Formula & Symmetry & Case & Functional & Result \\
\hline
Ru₆Co₄CuNi intermetallic & P3m1, #156 & - & r2SCAN & lattice constant a 2.643 Å; lattice constant c 24.68 Å; density 10.73 g/cm³; mean distance to the nearest neighbour 2.523 Å \\
SbAl₂B₂As₅ & R3m, #160 & - & SCAN & calculated band gap 0.00 eV \\
ordered Hf₀.₅Ti₀.₅Ag₅ & I4/mmm, #139 & +1% strain along [001], no Poisson relaxation & BEEF-vdW & calculated band gap 0.00 eV \\
MgAuP (magnesium gold phosphide) & P6₃/mmc, #194 & - & BLYP & volume 20.0 Å³/atom \\
Nb3Ag & P4/nmm & - & PBEsol & elastic constant C33 234.8 GPa; elastic constant C44 20.64 GPa; Poisson's ratio (Hill average) 0.396; longitudinal speed of sound in a polycrystal 4.879 km/s; transverse speed of sound in a polycrystal 2.021 km/s; elastic Debye temperature 263.0 K \\
Rb₂SiH₆ & Fm-3m, #225 & - & PBEsol & bulk modulus 20 GPa \\
Mo₅RuGe₂ (molybdenum ruthenium germanide) & P-4m2, #115 & - & MACE-MPA-0 (machine-learned potential) & formation energy -0.11 eV/atom \\
SrCaCo₄As₄ (strontium calcium cobalt arsenide) & I422, #97 & - & r2SCAN & formation energy -0.28 eV/atom \\
Y₂CoPt₃Si₄ (yttrium cobalt platinum silicide) & P-4m2, #115 & - & SevenNet-l3i5 (machine-learned potential) & lowest optical phonon at the zone centre (negative if imaginary) 59.17 cm⁻¹ \\
Ru₃Ni₂ intermetallic & R-3m, #166 & - & PBEsol+DMFT & largest lasting moment of a d shell in the paramagnet 0.257 μB; largest instantaneous moment of a d shell 1.593 μB; mass enhancement of the quasiparticles 1.645 \\
Mn2MoN & R3m & +2% biaxial strain in the (11-20) plane, other dimensions held & PBEsol+DMFT & largest lasting moment of a d shell in the paramagnet 1.594 μB; largest instantaneous moment of a d shell 2.546 μB; mass enhancement of the quasiparticles 2.581 \\
Ag₄Sn intermetallic & C2/m, #12 & (100) plane strained biaxially by +2.4% & r2SCAN & density of states within about 0.2 eV of the Fermi level 0.249 states/eV per atom; mean in-plane stress, positive in tension 1.509 GPa \\
GaAl₂N₂As & I4mm, #107 & - & r2SCAN & formation energy -0.29 eV/atom \\
C₂N₂S & Pbca, #61 & - & GW (G0W0 from PBE) & calculated band gap 6.69 eV \\
Sn₃TiS₂Se₄Te₂ & P3m1, #156 & - & HSE06+D3(BJ) & calculated band gap 0.00 eV \\
Sc₂Cu₆Ge (scandium copper germanide) & C2/m, #12 & +3% axial strain in the [100] direction & PBEsol & volume 14.2 Å³/atom \\